Calculated properties

At the r2SCAN level, K$_{2}$TeBrCl$_{5}$ [I4mm, tetragonal] (+2.4% uniaxial strain along [100], other dimensions held) shows an energy relative to the unstrained cell of 1.205 meV/atom and a uniaxial stress, positive in tension of 0.512 GPa.
According to RPA@PBEsol, Ni$_{7}$Pt [P$\bar{6}$m2, hexagonal] (remark: doubtful: it includes the strain energy of another functional's geometry) has an energy of formation of -0.02 eV/atom.
According to r2SCAN, RuIrMnTi [P4$_{2}$/mmc, tetragonal] has an elastic constant C13 of 174.4 GPa, an elastic constant C33 of 347.3 GPa, an elastic constant C44 of 136.9 GPa, a largest spin moment on one atom of 3.741 μB, a Poisson's ratio (Hill average) of 0.285 and a longitudinal speed of sound in a polycrystal of 5.709 km/s.
According to LDA, RbLiTeBr4Cl2 [C2] (on the lattice of CsLiTeBr4Cl2) (remark: doubtful) has a hole mass (harmonic mean over directions) of 5.536 m_e.